Calculated properties

WC run on Li3MgRu4Zn4 [Cm] finished: density of states within about 0.4 eV of the Fermi level = 0.519 states/eV per atom
WC run on tetragonal SrCaFeGeO6 [No. 119] finished: density of states within about 0.4 eV of the Fermi level = 0.314 states/eV per atom, spin polarisation near the Fermi level = -23.04 %, largest spin moment on one atom = 2.878 μB
GGA-PBEsol run on Ba6Re2N6O [R-3], +0.8% biaxial strain in the (0001) plane (remark: doubtful) finished: density of states within about 0.4 eV of the Fermi level = 0.499 states/eV per atom
LDA run on monoclinic Zr2WTiTe8 [No. 12], -3% isotropic strain within the (100) plane finished: density of states within about 0.4 eV of the Fermi level = 0.568 states/eV per atom